DFT results

ReTaS4 (Pm, #6) / PET-OMat-S+D3(BJ) (machine-learned potential) / wavenumber of the lowest-lying optical phonon at the Brillouin zone centre (negative if imaginary) 127.2 cm⁻¹
Zn2SeTe (P3m1, #156) / GGA-PBE / wavenumber of the lowest-lying optical phonon at the Brillouin zone centre (negative if imaginary) 44.33 cm⁻¹
Ga3Al2As2Sb3 (Cm) / GGA-PBEsol / wavenumber of the lowest-lying optical phonon at the Brillouin zone centre (negative if imaginary) 49.01 cm⁻¹
WTiO5 (Pmn2_1, #31) / GGA-PBEsol / wavenumber of the lowest-lying optical phonon at the Brillouin zone centre (negative if imaginary) 23.48 cm⁻¹